Task: estimate the r2SCAN with HSE06 band edges result for Fe on Hf's site in HfO2 in Pca21 (remark: less sure for a partly filled d or f shell; the host's gap may be too narrow; this method missed its lab check).
Answer: (−/2−) CTL above the VBM 3.60 eV and (−/2−) CTL below the CBM 2.48 eV